Compound  Space group  Case  Method  Remark  Result
Ga-Zn-O in the amorphous phase (Ga:Zn at. ratio 2:1)  -  Ga atom (bonded to 5 O; 3.29 Å from the defect) at an O vacancy holding two H (charge +2; as one H on metal and a hydroxyl; the missing O was bonded to 2 Ga and 1 Zn; nearest metals Ga at 1.7 Å, Zn at 2.0 Å, Ga at 2.5 Å, Zn at 2.9 Å and Ga at 3.1 Å)  DFT-r2SCAN  such values missed their lab check; a learned potential made the glass; includes a lasting rearrangement of the glass  quadrupole coupling C_Q of ⁷¹Ga 15.9 MHz; field-gradient asymmetry η 0.29
a-In–Ga–Zn–O with cation ratio In:Ga:Zn = 1:1:2  -  Ga atom (neighbours O at 1.86, 1.93, 2.01 and 2.02 Å; H at 1.64 Å; nearest metal Zn at 3.11 Å; 1.64 Å from the defect) at interstitial H (charge -1; as H on metal; nearest metals Ga at 1.6 Å, In at 2.2 Å, Zn at 2.6 Å, Zn at 2.7 Å and Ga at 3.6 Å)  HSE06 ΔSCF on r²SCAN geometries  not checked against measurements; a learned potential made the glass; usually not the lowest form at this charge; includes a lasting rearrangement of the glass; without the cell's charged background, about 0.2 eV higher per unit of positive charge  core-level Ga 2p binding-energy shift (relative to its element's mean in the defect-free film) -0.22 eV
H diffusion along the coincidence interface of Rh(111) with TiN(001)  -  matched at 16:11 surface cells, rotated by 4.3°, TiN strained by 2.4% and -0.8%  DFT-PBEsol  the same calculation in r2SCAN missed its lab check; an idealized interface  energy of the substitutional H above the most stable state of H there 0.79 eV; energy of the interstitial H above the most stable state of H there 0.00 eV
tetragonal ruthenium oxide (RuO<sub>2</sub>)  P4<sub>2</sub>/mnm, tetragonal  argon trapped by the ruthenium vacancy, Ar coordinated by 6 O  DFT-r2SCAN  run without spin, though r2SCAN would give the crystal moments; rough, from a coarse k-mesh  relaxation volume 12.8 Å³
hexagonal gallium(III) nitride  -  beryllium incorporated on the gallium sublattice complexed with fluorine at an interstitial site, charge 0, atom: N with 1 F at 1.54 Å and 3 Ga at 1.94 to 2.00 Å, 1.5 Å from the defect  r²SCAN ΔSCF  such values missed their lab check  initial-state part of the N 1s shift (relative to the perfect crystal) 2.17 eV
step in which adsorbed CH<sub>3</sub>C(O)<sub>2</sub>CHC(CH<sub>2</sub>)O and adsorbed O react to give adsorbed CH<sub>3</sub>C(O)<sub>2</sub>CHC(CH)O and adsorbed OH on Rh(100)  -  -  optB88-vdW//rev-vdW-DF2  not checked against measurements  reaction energy (each species adsorbed separately) 0.30 eV
amorphous In-Zn oxide (In:Zn = 1:2)  -  Zn atom (bonded to 3 O; to 4 O without the defect; 3.00 Å from the defect) at an O vacancy (charge +2; the missing O was bonded to 2 In and 2 Zn; nearest metals Zn at 2.3 Å, Zn at 2.3 Å, In at 2.7 Å, In at 3.0 Å and Zn at 3.0 Å)  LAK on r²SCAN geometries  such values missed their lab check; a learned potential made the glass  quadrupole coupling C_Q of ⁶⁷Zn 51.7 MHz
m-phase HfO<sub>2</sub>(001) on an amorphous SiO<sub>2</sub> layer  -  Si atom (bonded to 4 O at 1.57 to 1.75 Å; 2.6 Å from the defect's centre; 1.1 Å into the amorphous SiO2 from the interface) at an O vacancy (charge +2; 1.9 Å into the amorphous SiO2 from the interface) in a stack  r²SCAN ΔSCF on HSE06 geometries  atoms' shifts narrowly missed their lab check; one small model of the interface; includes a wider rearrangement of the stack; the frozen core made Si's shifts 12% too large in test molecules  core-level Si 2p binding-energy shift (relative to the mean line inside the amorphous SiO2 without the defect) 0.76 eV
Si<sub>3</sub>H<sub>8</sub>* → SiH<sub>3</sub>SiH<sub>2</sub>SiH<sub>2</sub>* + H* on Si-terminated PtSi(011) (b < a < c) with 6.3 Cl nm⁻² preadsorbed  -  cell cross-section 1.58 nm^2  RPBE//rev-vdW-DF2  the surface itself rearranges; it binds differently on the clean surface  energy of the transition state less that on the clean surface, both relative to the gas 1.34 eV
wurtzite aluminium nitride  P6<sub>3</sub>mc, hexagonal  silicon incorporated on the aluminum sublattice complexed with a vacant nitrogen site, charge -3, spin 1/2, about Cs symmetry, nucleus: Al with 3 N at 1.91 to 1.93 Å and 1 Si at 2.35 Å, 2.35 Å from the atom with the most spin  PBEsol on HSE06 geometries  -  quadrupole coupling eQVzz/h of ²⁷Al -5.69 MHz; net spin on the atom (in its Voronoi cell) 0.032 electrons
initially bare amorphous HfO<sub>2</sub>, then with 0.8 HBr per nm² added  -  recoil ejection of Br from the surface, bromine at the very top of the slab, attached through 1 Br–Hf bond, recoiling perpendicularly outward, 0 K, 1.19 nm² cell  r²SCAN molecular dynamics  not checked against measurements; a learned potential made the glass  outward kinetic energy left to the Br once it has escaped (estimated after a recoil of 5.838 eV) 0.34 eV; outward kinetic energy left to the Br once it has escaped (estimated after a recoil of 7.29 eV) 1.84 eV
Si(100)-(2×1), with one H on each dimer atom  -  band of the rock of CH3 bonded to C (the lower in wavenumber of 2 such; 2 modes per cell) at the reacting site after the step Si-H* + Hf(MeCp)2Me(OMe) → Si-Hf(MeCp)2(OMe)* + CH4, 1.2 nm² cell  rev-vdW-DF2  the product may have lower forms  harmonic wavenumber (intensity-weighted mean) 964 cm-1
a-Si<sub>3</sub>N<sub>4</sub> surface at coverages of 4.3 nm⁻² for NH<sub>2</sub> and 4.3 nm⁻² for NH  -  etch step (*N)SiF3 + HF(g) + NH3(g) → *NH + NH3(g) + SiF4(g) (HF breaking the last Si-N back bond, with NH3 as the proton's relay; once the site has reacted with 2 HF), at the Si atom initially coordinated to three F at 1.58, 1.58 and 1.58 Å and one N at 1.67 Å, breaking the 1.67 Å bond, 1.16 nm² supercell  r²SCAN+rVV10  its edge-sharing tetrahedra may be unusually reactive; one patch of a glass that a learned potential made; one site of one small amorphous model; the surface is metastable, as it has a lower form  calculated gap of the thin slab with its surface states (after the step, with any gaseous product gone) 3.69 eV
bare Co(0001) slab  -  surface Co atom (bonded to H and 9 Co; level with the adsorbate-free surface's top heavy atom; one of 2 alike) beside the adsorbed product of the step AlHMe2 → AlMe2* + H*, coverage = 1.19/nm2  r²SCAN ΔSCF on r²SCAN+rVV10 geometries  its lab check passed, but had no case like this; its calibration, in a metal, may not carry over; the product may have lower forms; about the mean of a spin-split line  core-level Co 2p3/2 binding energy (from the Fermi level, calibrated to one measured line) 778.37 eV
CH<sub>3</sub>CH<sub>2</sub>I adsorbed on Mo(110) with an I precoverage of 5.3 nm⁻²  -  cell cross-section 1.12 nm^2  rev-vdW-DF2  -  net Bader charge on the adsorbate -0.02 e; work function change on adsorption -0.49 eV; highest harmonic wavenumber of the adsorbate 3068 cm-1
gas-phase dissociative ionization e⁻ + SnH(NMe2) → SnH + NMe2⁺ (rearranged) + 2 e⁻  -  -  PBE0-D3(BJ)//ωB97X-D3(BJ)  not checked against measurements  thermochemical threshold energy at 0 K 8.49 eV
an extra Ge atom in organosilicate glass (SiCOH) with one methyl group to each Si  -  Fermi level at mid-gap  DD-PBE0 on r²SCAN geometries  not checked against measurements; the glass is a bond-switching model; no lower charge was tried  most stable charge state 0.00 e
α-aluminium oxide  -  gallium incorporated on the aluminum sublattice complexed with yttrium incorporated on the aluminum sublattice, charge +1, spin 1/2, about C1 symmetry, nucleus: Ga with 5 O at 1.84 to 2.10 Å, part of the defect, 2.44 Å from the atom with the most spin  DD-PBE0 on HSE06 geometries  the isotropic part lacks core polarization  isotropic ⁶⁹Ga hyperfine coupling a -50.1 MHz; axial ⁶⁹Ga hyperfine coupling b (A∥ = a + 2b) 1.14 MHz
Si–Si bond cleavage by water in the Si cluster model SiF<sub>3</sub>-SiH<sub>2</sub>SiH<sub>3</sub> in the aqueous phase  -  associative pathway in pure water, 3 extra explicit H2O  ωB97M-V/SMD//B3LYP-D4  this method missed its lab check  Gibbs energy barrier at 25 °C (largest rise from the reactants or any minimum reached first) 86.1 kJ/mol; log10 of the Eyring rate per bond in s⁻¹ (25 °C, in pure water) -2.3
HF-mediated Si–O bond scission in aqueous Si(OH)<sub>3</sub>-OGa(OH)<sub>2</sub>(H<sub>2</sub>O) (a molecular model of gallium silicate)  -  microsolvated by 3 extra waters, 1 mol/L etchant, associative route  ωB97M-V/C-PCM//B3LYP-D4  this method missed its lab check; includes the metal's uptake of water; the metal may hold too few waters; forms with a further bridge, which can be much lower, were left out  Gibbs energy of the product complex relative to the separated reactants (25 °C) -14.7 kJ/mol
bare Cu(100) slab  -  C atom (bonded to O and Mo; one of 4 alike) of intact adsorbed Mo(CO)6, coverage = 0.99/nm2  r²SCAN on r²SCAN+rVV10 geometries  at best metastable, as a reacted form is lower  Bader charge of C (ground state) 0.93 e; Bader charge of C (with the core hole, counting its charge) 0.26 e; adsorbate's gain of Bader electrons with the core hole (which overstates the charge transfer) 0.95
GeH(SiH<sub>3</sub>)<sub>2</sub>-SiH<sub>3</sub> + ClO⁻ reaction in aqueous solution (Ge–Si bond oxidation, SiGe cluster model)  -  stepwise oxidation mechanism, 3 additional explicit waters, etchant concentration 1 mol/L  PBE0-D3(BJ)/SMD//B3LYP-D4  this method missed its lab check; the change with temperature is unreliable; only the oxidant's O transfer was searched, and its Cl transfer may be much faster; ωB97M-V's barriers for Ge and SiGe are far above those from measured etch rates  log10 of the Eyring rate per bond in s⁻¹ (80 °C, 1 mol/L of etchant) 4.5
Sn-O bond breaking in Sn(OH)<sub>3</sub>-OIn(OH)<sub>2</sub>(H<sub>2</sub>O) by aqueous HF, as a cluster model of an oxide of In, Ga, Zn or Sn (IGZO, ITO and the like)  -  3 additional explicit water molecules, 1 M etchant, pathway in which the metal first binds the incoming group  r²SCAN-D4/SMD//B3LYP-D4  this method missed its lab check; includes the metal's uptake of water; the metal may hold too few waters; forms with a further bridge, which can be much lower, were left out  Gibbs energy of the reactant complex relative to the separated reactants (25 °C) -109.9 kJ/mol; Gibbs energy of the first transition state relative to the separated reactants (Sn-F forms, 25 °C) -77.9 kJ/mol; Gibbs energy of the product complex relative to the separated reactants (25 °C) -105.8 kJ/mol
Si at the Σ = 5 (210)[001] symmetric tilt grain boundary in bcc W  -  GB solute coverage = 1.11 atoms nm⁻²  DFT-r2SCAN  this method missed its lab check  segregation energy from its most stable site in bulk W (negative if bound) (most stable site) -2.30 eV
acid hydrolysis of the Ge–O bond in Ge(OH)<sub>3</sub>-OSiH<sub>3</sub> (a cluster model of SiGe oxide) with aqueous H<sub>3</sub>O⁺  -  microsolvated by 6 extra waters, 1 mol/L etchant, associative route  ωB97M-V/SMD//B3LYP-D4  this method missed its lab check; the change with temperature is unreliable; probably too high, as the hydronium must stay beside the bond  Gibbs energy barrier at 80 °C (largest rise from the reactants or any minimum reached first) 59.3 kJ/mol; log10 of the Eyring rate per bond in s⁻¹ (80 °C, 1 mol/L of etchant) 4.1; Gibbs energy barrier at 160 °C (largest rise from the reactants or any minimum reached first) 76.7 kJ/mol; log10 of the Eyring rate per bond in s⁻¹ (160 °C, 1 mol/L of etchant) 3.7
Al(CH<sub>3</sub>)<sub>2</sub> on the Al/Ni-terminated (110) surface of NiAl at an initial PF<sub>3</sub> coverage of 3.2 nm⁻²  -  cell cross-section 0.94 nm^2  r²SCAN+rVV10//rev-vdW-DF2  the same calculation in rev-vdW-DF2 missed its lab check on clean surfaces  formation energy (against Al(s), CH4(g) and H2(g)) 0.32 eV; change in adsorption energy from the clean surface (positive if weaker) 0.15 eV
fluorinated wurtzite ZnO(10-10), with 11.9 F per nm²  -  surface Zn atom (bonded to 2 O and F, and to 2 Cl of the adsorbate; 1.5 Å below the adsorbate-free surface's top heavy atom) beside reacted ZrCl4 (split into Cl3F2Zr (with F2 from the slab, on O and Zn) and Cl (on Zn)), coverage 0.75 per nm²  r²SCAN on r²SCAN+rVV10 geometries  the surface is metastable, as it has a lower form; other products may be lower  Bader charge of Zn (ground state) 1.30 e; Bader charge of Zn (with the core hole, counting its charge) 1.86 e
amorphous Ga-Zn oxide (Ga:Zn = 1:2)  -  O atom (neighbours Zn at 1.89 Å (which has 3 O), Zn at 1.95 Å (5 O), Zn at 1.98 Å (5 O); 3.06 Å from the defect) at interstitial H (charge -1; as H on metal; nearest metals Zn at 1.6 Å, Zn at 1.6 Å, Ga at 3.0 Å, Zn at 3.5 Å and Zn at 3.6 Å)  HSE06 on r²SCAN geometries  such values missed their lab check; a learned potential made the glass; usually not the lowest form at this charge; includes a lasting rearrangement of the glass  quadrupole coupling C_Q of ¹⁷O 3.11 MHz; field-gradient asymmetry η 0.42
bare (101) surface of anatase TiO<sub>2</sub>  -  surface Ti atom (bonded to 5 O, and to N of the adsorbate; 0.4 Å below the adsorbate-free surface's top heavy atom) beside the adsorbed product of the step SiH3* → SiH2* + H* (earlier: SiH3(NiPr2) dissociates at its bond to NiPr2), coverage = 0.86/nm2  r²SCAN+rVV10  the product may have lower forms  shortest bond length Ti-O 1.95 Å; longest bond length Ti-O 2.18 Å; bond length Ti-N (to the adsorbate) 1.88 Å
hydroxylated (-111) face of monoclinic-phase ZrO<sub>2</sub> bearing 4.5 bridging OH groups per square nanometer  -  F atom (bonded to S; one of 5 alike) of intact adsorbed SF6, coverage = 0.75/nm2  PBEsol ΔSCF on r²SCAN+rVV10 geometries  its lab check passed, but had no case like this; less sure, as electrons probably drifted into a level that the hole pulls down  core-level F 1s binding energy (from the vacuum level of the adsorbate-free surface, calibrated to one measured line) 693.51 eV
4H-carborundum  -  gold at an interstitial site, 4H polytype, charge +1, on the Si site with 4 C at 1.89 to 1.90 Å, atom: C with 3 Si at 1.80 to 1.82 Å and 1 Au at 2.05 Å, 2.1 Å from the defect  HSE06 ΔSCF on r²SCAN geometries  such values missed their lab check  core-level C 1s binding-energy shift (relative to the same site in the perfect crystal) -0.64 eV; core-level C 1s binding-energy shift (relative to the mean over C's sites in the perfect crystal) -0.61 eV
dangling bond of N3≡Ga• type near the GaN(0001)/Al<sub>2</sub>SiO<sub>5</sub> interface  -  0.9 Å into the GaN from interface 1, the Ga face, (0001), of GaN against Al2SiO5, total charge 0, reaction: Ga-H + H′2 → Ga-H′ + HH′  HISS + transition-state theory with a kT/h prefactor  one path at one site in one model; not checked against measurements  log10 of the zero-point-corrected forward rate per second (at 125 °C) 0.2; log10 of the zero-point-corrected forward rate per second (at 400 °C) 5.6; log10 of the zero-point-corrected reverse rate per second (at 125 °C) 3.6; log10 of the zero-point-corrected reverse rate per second (at 400 °C) 7.6